Simulation summary

r2SCAN run on Ca2Ti3O8 (space group C2/m), (31-1) face finished: surface energy σ = 0.74 J m-2